According to OFR2, CrAu3 (Pm-3m) (remark: not the ground state) has a theoretical electronic band gap of 0.00 eV.